Simulation summary

| Compound | Symmetry | Functional | Magnetization M [μ_B/atom] |
|---|---|---|---|
| silver tin arsenide (AgSn2As3) | Cc | DFT-r2SCAN | 0.00 |